First-principles data

An ultrathin sheet of CdHgAsBr (Pmma) (2 layers thick) was studied in HSE06+D3, where its electron affinity equals 4.05 eV.